Simulation summary

With r2SCAN, we obtain for TiNbSn2 in P63/mmc (remark: the magnetic order is undecided) a net magnetic moment of 0.00 μB/atom.

Calculations on CaFe2S4 in P-3m1 with r²SCAN+rVV10 yield a density of 3.04 g/cm³ and a cohesive energy of 4.42 eV/atom.

With r2SCAN, we obtain for cobalt palladium indium sulfide (Co2Pd11In3S2) in #139 a density of 10.25 g/cm³, an energy above competing phases of 71 meV/atom, a cohesive energy of 4.14 eV/atom and a states at Fermi level of 0.41 per eV per atom.

Calculations on Cd3 F3 H4 O5 Tl1 in #1 with r²SCAN+rVV10 yield a net magnetic moment of 0.00 μB/atom.

Calculations on the Ti-Mn-Al compound Ti3Mn4Al in #123 (double counting: fixed, bands: r2scan, kelvin: 600) with r²SCAN+DMFT at 600 K with a fixed double counting yield a magnetic ions' share of the states at the poorer edge of the gap by DMFT, taken as 0 if there is no gap or a wide band sets it of 0.00 %.

Calculations on As1 Au1 Cu2 S4 in #121 with r²SCAN+rVV10 yield a net magnetic moment of 0.00 μB/atom.

With r²SCAN+rVV10, we obtain for vanadium telluride (VTe) in #129 a density of 5.79 g/cm³, an energy above competing phases of 310 meV/atom and a cohesive energy of 4.02 eV/atom.

With r²SCAN+rVV10, we obtain for Ge1 P4 Si2 in #2 a formation energy of -0.12 eV/atom.